formula	space group	method	net magnetization [μB per atom]
wurtzite AlN	P63mc	r2SCAN meta-GGA	0.00
POCl₂F	Cmc2₁	r2SCAN+rVV10	0.00